Calculated properties

[r2SCAN+rVV10] Zn2SiO4 with an amorphous structure, reaction Zn-O + HF → Zn-F + H-O of one molecule with one Zn-O bond, representative Zn–O bond of 2.05 Å, attacked Zn 4-coordinated by O, leaving O bonded to 1 Si and 2 Zn at 104° and 116° to the bond, transition state (remark: a learned potential made the glass; other bonds change too): distance from the attacked Zn to the leaving O = 2.43 Å, distance from the attacked Zn to the molecule's F = 2.12 Å, distance from the molecule's F to the transferred H = 1.52 Å, distance from the leaving O to the transferred H = 1.01 Å